First-principles data

## Ba2Sr2AsSbI2 (P2/m), on the lattice of Ba2Sr2AsSbBr2
DD-RSH-CAM results
calculated band gap E$_{g}$: 1.72 eV

## ZrMg2Ga (I4/mmm), on the lattice of ZrIn2Ga
r2SCAN+D3(BJ)-ATM results
calculated band gap E$_{g}$: 0.00 eV

## InAuZrCl6 (P3m1)
HSE06 results
calculated band gap E$_{g}$: 2.97 eV

## monoclinic SnPb$_{5}$S$_{2}$Te$_{4}$ (#8)
HISS+SOC results
calculated band gap E$_{g}$: 0.56 eV

## trigonal Sc$_{2}$O$_{2}$S (#164), -3% uniaxial strain along [0001]
DSH results
calculated band gap E$_{g}$: 4.12 eV

## orthorhombic TeO$_{2}$ (#43)
AM05 results
calculated band gap E$_{g}$: 3.18 eV
observed: TeO2 (amorphous): optical gap = 3.79 eV (UV optical absorption)

## tetragonal LiAuMoSe$_{4}$ (#82)
PBEsol0 results
calculated band gap E$_{g}$: 0.84 eV

## monoclinic Ti$_{2}$TaAl$_{3}$ (#10)
MS1 results
calculated band gap E$_{g}$: 0.00 eV

## trigonal In$_{3}$P$_{2}$As (#164), +0.5% uniaxial strain along [0001]
HSE06 results
calculated band gap E$_{g}$: 0.00 eV

## 2H-WTe$_{2}$
MVS results
calculated band gap E$_{g}$: 1.03 eV
observed: WTe2 (1T', 6-layer polytype): band gap = 0.06 eV (quantum spin Hall monolayer on bilayer graphene/6H-SiC, ARPES)

## orthorhombic Ba$_{2}$Sr$_{2}$AsBiO (#44)
HISS results
calculated band gap E$_{g}$: 1.48 eV

## orthorhombic VWIrNi (#47)
WC results
calculated band gap E$_{g}$: 0.00 eV

## rhombohedral InAl$_{2}$ (#166)
HSE06 results
calculated band gap E$_{g}$: 0.00 eV

## MgTiO$_{3}$ perovskite (#62)
r2SCAN+rVV10 results
calculated band gap E$_{g}$: 2.88 eV
observed: MgTiO3 (geikielite, R-3): band gap = 3.7 eV

## Al4NAs2Bi (I-4)
HSE06 results
calculated band gap E$_{g}$: 0.30 eV

## orthorhombic BaSrMgAs$_{2}$ (#36)
LC-ωPBE results
calculated band gap E$_{g}$: 6.09 eV

## Hg4SSe2Te (P-4m2), on the lattice of Cd4SSe2Te
HSE06 results
calculated band gap E$_{g}$: 0.00 eV

## delafossite CuInO$_{2}$ (#166)
HSE06 results
calculated band gap E$_{g}$: 1.68 eV

## SrPb2F6 (Immm)
PBEsol results
calculated band gap E$_{g}$: 4.43 eV

## rhombohedral Mg$_{2}$Cd$_{2}$BeTe$_{5}$ (#160)
HISS+SOC results
calculated band gap E$_{g}$: 2.30 eV

## rhombohedral CaMgSe$_{2}$ (#166)
PBEsol results
calculated band gap E$_{g}$: 2.25 eV

## monoclinic Cd$_{2}$Zr$_{3}$O$_{8}$ (#12)
LDA (VWN) results
calculated band gap E$_{g}$: 3.09 eV

## monoclinic Y$_{4}$In$_{3}$GaSe$_{2}$ (#6), +2.4% uniaxial strain along [010], other dimensions held
HSE06 results
calculated band gap E$_{g}$: 0.00 eV

## fluorite-type PtAl$_{2}$ (#225)
GW (G0W0 from PBEsol) results
calculated band gap E$_{g}$: 0.00 eV
observed: band gap = 0 eV (a metal, no gap)